HfTiMnIn (space group P4mm) by r2SCAN -> saturation magnetization 0.14 T, spin polarization at the Fermi level -23 %
Ba2FeO4 (space group I4/mmm) by r2SCAN+U -> saturation magnetization 0.44 T, spin polarization at the Fermi level 100 %
Eu2Co12P7 (space group P-6) by r2SCAN -> saturation magnetization 0.99 T, spin polarization at the Fermi level 76 %
Cs2UTe3O12 (space group R-3m) by r2SCAN -> saturation magnetization 0.045 T, spin polarization at the Fermi level 3 %